DFT-r2SCAN run on CuLiMoO4 [I-4, #82] finished: formation energy = -1.81 eV per atom
DFT-r2SCAN run on EuHO2V [P4/mmm, #123] finished: formation energy = -2.29 eV per atom